DFT results

a shorted capacitor of wurtzite AlN (0001) between Si-ended NiSi2(001) electrodes, 8 cation planes thick, fluorite-type NiSi2 strained to fit the film, abrupt single-domain model, planes counted from the interface that the polarization points away from by r2SCAN+rVV10 (remark: not checked against measurements; an electrode reconstructed) → mean QTAIM charge of the cations in cation plane 7 2.39 e, mean QTAIM charge of the cations in cation plane 8 2.30 e
gas-phase dissociative electron attachment e⁻ + GaH2Ph → GaHPh + H⁻ by ωB97M-V//ωB97X-D3(BJ) (remark: not checked against measurements) → minimum energy thermochemically required for the reaction at 0 K 2.70 eV